Simulation summary

Q: What does r2SCAN meta-GGA give for Zn$_{2}$NpO$_{2}$(PO$_{4}$)$_{2}$ [C2/m, No. 12]?
A: The total magnetic moment per atom is 0.1 Bohr magnetons per atom.

Task: estimate the r2SCAN meta-GGA result for V$_{3}$MoFe$_{2}$ [P4/mmm, No. 123].
Answer: total magnetic moment per atom 0.3 Bohr magnetons per atom

Task: estimate the r²SCAN+rVV10 result for Tl3Ca2USe6 [No. 12].
Answer: total magnetic moment per atom 0.0 Bohr magnetons per atom

Task: estimate the r²SCAN+rVV10 result for K3Ca2USe6 [No. 12].
Answer: total magnetic moment per atom 0.0 Bohr magnetons per atom

Q: What does r2SCAN meta-GGA give for Ag$_{5}$Br$_{2}$F$_{5}$ [P$\bar{1}$, No. 2]?
A: The total magnetic moment per atom is 0.0 Bohr magnetons per atom.

Task: estimate the r2SCAN meta-GGA result for Nb3Fe8Al [P3m1].
Answer: total magnetic moment per atom 1.3 Bohr magnetons per atom

Task: estimate the r²SCAN+rVV10 result for BaPa$_{2}$Se$_{5}$ [I4/mcm, No. 140].
Answer: total magnetic moment per atom 0.2 Bohr magnetons per atom

Q: What does r²SCAN+U give for CrP$_{3}$O$_{9}$ (chromium metaphosphate) [P2$_{1}$/c, No. 14]?
A: The total magnetic moment per atom is 0.0 Bohr magnetons per atom.

Task: estimate the r2SCAN meta-GGA result for Sr$_{3}$Cu$_{2}$TaO$_{9}$ [P$\bar{3}$m1, No. 164].
Answer: total magnetic moment per atom 0.0 Bohr magnetons per atom

Task: estimate the r2SCAN meta-GGA result for TiTaB [Cmcm, No. 63].
Answer: total magnetic moment per atom 0.3 Bohr magnetons per atom

Task: estimate the r²SCAN+rVV10 result for Sr3Ce2PuAs6 [C2/m].
Answer: total magnetic moment per atom 0.0 Bohr magnetons per atom

Q: What does r²SCAN+rVV10 give for Fr$_{2}$OsCl$_{6}$ [Fm$\bar{3}$m, No. 225]?
A: The total magnetic moment per atom is 0.2 Bohr magnetons per atom.

Q: What does r2SCAN meta-GGA give for Cu$_{4}$MnTe$_{4}$ [I$\bar{4}$2m, No. 121]?
A: The total magnetic moment per atom is 0.4 Bohr magnetons per atom.

Task: estimate the r²SCAN+rVV10 result for C$_{30}$H$_{10}$Eu$_{4}$O$_{26}$ [P$\bar{1}$, No. 2].
Answer: total magnetic moment per atom 0.2 Bohr magnetons per atom

Task: estimate the r2SCAN meta-GGA result for Ba$_{3}$Sr$_{4}$Ca$_{2}$ [C2/m, No. 12].
Answer: total magnetic moment per atom 0.0 Bohr magnetons per atom

Q: What does r2SCAN meta-GGA give for Ti2CoNiIr2Ga2 [P-4m2]?
A: The total magnetic moment per atom is 0.0 Bohr magnetons per atom.

Q: What does r²SCAN+U+rVV10 give for Rb$_{4}$LiMn$_{3}$Br$_{12}$ [Im$\bar{3}$m, No. 229]?
A: The total magnetic moment per atom is 0.7 Bohr magnetons per atom.

Q: What does r2SCAN meta-GGA give for Ti$_{5}$RhSb$_{2}$ [I4/mcm, No. 140]?
A: The total magnetic moment per atom is 0.0 Bohr magnetons per atom.

Q: What does r2SCAN meta-GGA give for Ir2MnGa [P4/mmm]?
A: The total magnetic moment per atom is 0.0 Bohr magnetons per atom.

Q: What does r2SCAN meta-GGA give for Nb$_{2}$CoGa$_{3}$ [P6$_{3}$/mmc, No. 194]?
A: The total magnetic moment per atom is 0.0 Bohr magnetons per atom.

Task: estimate the r2SCAN meta-GGA result for Y$_{3}$Co$_{2}$Au [P4/mmm, No. 123].
Answer: total magnetic moment per atom 0.0 Bohr magnetons per atom

Task: estimate the r²SCAN+U result for Na$_{2}$NiCoF$_{6}$ [P2$_{1}$/c, No. 14].
Answer: total magnetic moment per atom 0.1 Bohr magnetons per atom

Task: estimate the r2SCAN meta-GGA result for Tl2PdF8 [C2/m].
Answer: total magnetic moment per atom 0.0 Bohr magnetons per atom

Task: estimate the r²SCAN+rVV10 result for RbPuBrCl$_{3}$ [C2/m, No. 12].
Answer: total magnetic moment per atom 0.8 Bohr magnetons per atom

Task: estimate the r2SCAN meta-GGA result for Ti$_{6}$PdAl [C2/m, No. 12].
Answer: total magnetic moment per atom 0.0 Bohr magnetons per atom

Q: What does r2SCAN meta-GGA give for RbBaNpO4 [I4mm]?
A: The total magnetic moment per atom is 0.3 Bohr magnetons per atom.

Q: What does r²SCAN+rVV10 give for CsPuS$_{2}$ [R$\bar{3}$m, No. 166]?
A: The total magnetic moment per atom is 1.2 Bohr magnetons per atom.

Q: What does r²SCAN+U give for Sr$_{9}$Ni$_{7}$O$_{21}$ [P1, No. 1]?
A: The total magnetic moment per atom is 0.1 Bohr magnetons per atom.

Task: estimate the r2SCAN meta-GGA result for Y$_{4}$Ga$_{3}$ [R$\bar{3}$, No. 148].
Answer: total magnetic moment per atom 0.0 Bohr magnetons per atom

Q: What does r2SCAN meta-GGA give for CeNiAs [P$\bar{6}$m2, No. 187]?
A: The total magnetic moment per atom is 0.3 Bohr magnetons per atom.

Task: estimate the r²SCAN+U result for ZnNi$_{7}$Fe$_{16}$O$_{32}$ [P1, No. 1].
Answer: total magnetic moment per atom 0.4 Bohr magnetons per atom

Task: estimate the r2SCAN meta-GGA result for Ta$_{5}$VFe$_{4}$ [P4/mmm, No. 123].
Answer: total magnetic moment per atom 0.2 Bohr magnetons per atom